crystal  symmetry  case  method  remark  result
CH2* → CH* + H* on Cu(111)  -  -  harmonic transition-state theory on optB88-vdW//rev-vdW-DF2  the same calculation in rev-vdW-DF2 missed its lab check on barriers  log10 of the forward rate constant in s⁻¹ (200 °C) 2.9; log10 of the forward rate constant in s⁻¹ (300 °C) 4.6; log10 of the forward rate constant in s⁻¹ (400 °C) 5.8; log10 of the backward rate constant in s⁻¹ (300 °C, per site at unit coverages) 8.4
CuAu-type InGaAs2  -  S_As, In and Ga in alternate (001) planes (the real alloy is mostly random), charge +1, atom: In with 3 As at 2.61 to 2.62 Å and 1 S at 2.66 Å, 2.7 Å from the defect  DFT (r2SCAN)  -  Bader charge of In (ground state) 0.79 e; change in the Bader charge of In (from the perfect crystal) 0.08 e
hydroxylated monoclinic HfO2(-111), with 2.3 terminal OH and 2.3 bridging OH per nm²  -  O atom (in C4H10O3P; bonded to P, and to Hf of the surface; one of 2 alike) of reacted BuPO3H2 (split into C4H10O3P (on Hf) and H (on O)), coverage 0.76 per nm²  HSE06 ΔSCF on r2SCAN+rVV10 geometries  its lab check passed, but had no case like this; other products may be lower  core-level O 1s binding energy (from the vacuum level of the adsorbate-free surface, calibrated to one measured line) 536.32 eV; core-level O 1s binding-energy shift (relative to the substrate's own line) 1.12 eV
ZrN (100) surface, no adsorbates  -  etch step CCl4(g) → CCl3 (on 2 Zr) + Cl (on 1 Zr), where the CCl3 is held only through its Cl, with no bond from its C to the surface (CCl4 breaking its C-Cl bond), lateral cell area of 1.36 nm²  rev-vdW-DF2//r2SCAN+rVV10  not checked against measurements; a far lower form of the product probably exists; its electronic state is in doubt  reaction energy (from the separated reactants to the product) -3.84 eV
melt-quenched amorphous InGaZnO4 (quench rate 3 K/ps)  -  Zn atom (bonded to 4 O; 3.78 Å from the defect) at interstitial H (charge -1; as H on metal; nearest metals Zn at 1.7 Å, In at 2.0 Å, Ga at 2.4 Å, Zn at 3.0 Å and Ga at 3.1 Å)  HSE06 on r2SCAN geometries  such values missed their lab check; a learned potential made the glass; usually not the lowest form at this charge  quadrupole coupling C_Q of ⁶⁷Zn 45.6 MHz
vacancy-compensated Y-doped Pca2₁ ZrO2 (Y on 12.5% of cation sites, vacancies on 3.12% of O sites) with the dopants filling adjacent cation planes normal to b in turn  -  σ = 0, Zr28Y4O62 simulation cell, monodomain, direction 1 = longest axis, direction 3 = +P defined from the fluorite structure  DFT (LDA)  not checked against measurements; the polar phase is strongly distorted; functionals disagree widely  piezoelectric constant d33 4.5 pm/V; piezoelectric constant d33,f of a clamped film (along c) 6.62 pm/V
α-AlF3 (11-20)  -  top Al atom (originally bonded to 5 F) carrying 1 acac (the surface has 1 F fewer), lateral cell area of 1.39 nm²  r2SCAN+rVV10  -  Bader charge of the Al atom 2.64 e; total Bader charge of the ligands -0.81 e; outward displacement of the Al atom 0.19 Å; length of the Al atom's shortest bond to the surface 1.84 Å; number of the Al atom's remaining bonds to the surface 4
α-Al2O3  R-3c  nearest-neighbor C_Al–O_i pair, charge +2, spin 1/2, about C1 symmetry, nucleus: Al with 6 O at 1.82 to 2.00 Å, 1.92 Å from the atom with the most spin  hybrid DFT (HSE06)  the isotropic part lacks core polarization  isotropic ²⁷Al hyperfine coupling a -18.5 MHz; axial ²⁷Al hyperfine coupling b (A∥ = a + 2b) 0.99 MHz
monoclinic ZrO2  P21/c  interstitial As  r2SCAN with HSE06 band edges  a lower state may be missing; such peaks were too low in GaN  emission peak if radiative (hole capture at charge -3) 2.92 eV
electron-induced dipolar dissociation of gaseous SiCl3(NCO) into Cl⁻ and SiCl2(NCO)⁺  -  -  CCSD(T)//ωB97X-D3(BJ)  not checked against measurements  thermochemical threshold energy at 0 K 8.87 eV
PO adsorbed on Si-terminated CoSi2(111)  -  -  rev-vdW-DF2  -  shortest bond from adsorbate O to surface Si 1.74 Å; shortest bond from adsorbate P to surface Co 2.25 Å; shortest bond from adsorbate P to surface Si 2.48 Å; O-P bond length within the adsorbate 1.67 Å
cyclo[CH(CH2CH3)CH2CH2CH2CH2]_ads → cyclo[C(CH2CH3)CH2CH2CH2CH2]_ads + H_ads at the ruthenium (10-15) surface  -  -  RPBE//rev-vdW-DF2  -  energy of the transition state relative to the gas-phase reactant 0.91 eV